Cr-Mn-Sn compound CrMnSn4 [P4/nbm, tetragonal]
functional: r²SCAN
magnetic moment: 0.0 μ_B/atom